{"formula": "cleavage of HCHO* into CH2* and O* on the (0001) face of ruthenium predosed with 1.9 chd per square nanometre", "case": "1.59 nm² cell, chd: 1,3-cyclohexadiene", "xc": "RPBE//rev-vdW-DF2", "remark": "not checked against measurements", "reaction energy E_rxn, non-interacting separate adsorbates [eV]": -0.92}
{"formula": "reaction Ni(Me-amd)* → Ni* + Me-amd* on Si-terminated NiSi2(111) precovered with 15.6 Ni per nm²", "case": "1.15 nm² cell, Me-amd: N,N'-dimethylacetamidinate", "xc": "optB88-vdW//rev-vdW-DF2", "remark": "the same calculation in rev-vdW-DF2 missed its lab check on clean surfaces' barriers; the saddle has no imaginary mode on a rigid slab", "activation energy from the adsorbed reactant [eV]": 0.45, "reverse activation energy relative to the separately adsorbed products [eV]": 0.26}